At the GGA-PBEsol level, Sr2SiO4 (I4/mmm) shows a formation energy from the elements of -2.9 eV atom⁻¹. Experiment gives Sr2SiO4 (phase not stated) a formation enthalpy of -2304.5 kJ/mol (298 K).
According to HISS, BaMgAg2In2 (P-3m1) has a K$_{0}$ of 44 GPa.
At the HSE level, LaCuS$_{2}$ (P3m1, #156) (+2.25% shear strain between [0001] and [1-100]) (remark: without LO-TO splitting) shows a highest optical phonon frequency at Γ of 311 cm^-1.
According to r²SCAN50, InSe (Pnnm) has a computed band gap of 4.2 eV. In the lab, InSe (hexagonal) shows a band gap of 1.32 eV (30 K).
According to HSEsol, B2NP (P-4m2) (+1.2% biaxial strain in the (110) plane) has a computed band gap of 2.0 eV.
According to HISS+SOC, Ti4PtAg (Cmmm) has a cell volume per atom of 16 A^3/atom.
According to GGA-PBEsol, MgSi$_{2}$ (R$\bar{3}$m, #166) has a Θ$_{D}$ (elastic) of 500.4 K.
According to r²SCAN, CaAg$_{2}$Ga (R$\bar{3}$m, #166) has a N(E) within ~0.2 eV of E$_{F}$ of 0.367 states/eV per atom, a Fermi velocity averaged over the Fermi surface of 8.600 10⁵ m/s, a free-carrier plasma energy averaged over all directions of 6.108 eV, a bare in-plane plasma frequency ω$_{p}$,ab of 6.624 eV, a ħω_p,c of 4.917 eV and a ρ × λ (directional average) of 12.61 10⁻¹⁶ Ω m².
At the r²SCAN+rVV10 level, alpha′-CoFe shows a formation energy from the elements of -0.2 eV atom⁻¹.
At the GGA-PBEsol level, Hg$_{3}$ZnSeTe$_{3}$ (Pm, #6) shows a cell volume per atom of 31 A^3/atom.
At the GGA-PBEsol level, MgCuGaSe$_{3}$ (Cm, #8) (remark: doubtful: the gap is so narrow that the bands may be inverted) shows a harmonic mean of the directional hole effective masses of 0.160 mₑ.
According to r²SCAN, B4PAsSb2 (Amm2) has a harmonic mean of the directional hole effective masses of 0.220 mₑ.
According to PET-OMat-S (machine-learned potential), CaMgPb (P4/nmm, #129) (at 2 GPa) has a cell volume per atom of 27 A^3/atom.
According to GGA-PBEsol, GeTa$_{2}$C$_{2}$Sn (I$\bar{4}$m2, #119) has a lowest ω$_{opt}$(Γ) (< 0 if imaginary) of -64.90 cm^-1.
According to HISS, Ca6S5Se (C2/m) (at 2 GPa) has a computed smallest direct gap of 4.388 eV.
According to vdW-DF3-opt1, RbKAg$_{2}$Te$_{2}$ (C2/m, #12) has a computed band gap of 0.3 eV.
At the r²SCAN level, MgCdZn$_{3}$Se$_{5}$ (R3m, #160) shows a D$_{calc}$ of 4.910 g/cm^3, an average nearest-neighbor distance of 2.484 Å, a unit-cell edge length a of 4.100 Å, a c lattice constant of 50.72 Å and a ⟨d⟩ from the Se site to its 4 NNs of 2.521 Å.
According to r²SCAN+D3(BJ), ZrTe$_{2}$ (R$\bar{3}$m, #166) (-1.2% uniaxial strain along [11-20]) has a N(E) within ~0.2 eV of E$_{F}$ of 0.226 states/eV per atom, a Fermi velocity averaged over the Fermi surface of 4.485 10⁵ m/s, a strain energy per atom of 1.069 meV/atom and a uniaxial stress (+ tensile, − compressive) of -0.800 GPa.
According to GGA-PBEsol, kesterite Ag$_{2}$ZnSnTe$_{4}$ (+0.75% biaxial strain in the (001) plane) has a lowest ω$_{opt}$(Γ) (< 0 if imaginary) of 30.14 cm^-1.
At the GGA-PBEsol level, Zn$_{2}$Ge$_{2}$P$_{3}$As (C2, #5) shows a polycrystalline transverse sound velocity of 3.263 km s⁻¹ and a Θ$_{D}$ (elastic) of 395.1 K.
According to r²SCAN+D3(BJ), Cu$_{4}$SnSiS$_{6}$ (Cm, #8) (-3.6% biaxial strain in the (001) plane) has a strain energy per atom of 23.52 meV/atom and a mean in-plane stress (negative in compression) of -5.788 GPa.
According to GGA-PBEsol, ZrIr2Ni (P4/mmm) has a ρ × λ (directional average) of 8.763 10⁻¹⁶ Ω m², an in-plane ρλ product of 7.836 10⁻¹⁶ Ω m², a c-axis resistivity–mean free path product of 11.48 10⁻¹⁶ Ω m², a ν$_{VRH}$ of 0.281, a longitudinal sound velocity v$_{l}$ (polycrystalline) of 5.332 km s⁻¹ and a polycrystalline transverse sound velocity of 2.944 km s⁻¹.
At the HSE level, LaYO$_{4}$ (Cm, #8) shows a unit-cell edge length a of 6.662 Å, a unit-cell parameter b of 3.956 Å, a c lattice constant of 6.463 Å, a D$_{calc}$ of 5.747 g/cm^3, an average nearest-neighbor distance of 2.014 Å and an avg. distance from Y to its 8 NNs of 2.408 Å.
At the PET-MAD-S 1.6 (machine-learned potential) level, PbZn$_{4}$Se$_{3}$Te$_{2}$ (R3m, #160) (remark: without LO-TO splitting) shows a highest optical phonon frequency at Γ of 212 cm^-1.